wurtzite GaN, F$_\text{N}$-Zn$_\text{Ga}$ pair, charge 0, spin 1/2, about C1 symmetry, nucleus: Ga with 4 N at 1.94 to 1.95 Å, 3.16 Å from the atom with the most spin | PBEsol on HSE06 geometries (remark: this charge is never the stable one) | C$_Q$(⁶⁹Ga) -3.19 MHz | spin density integrated over the atom's Voronoi cell 0.011 electrons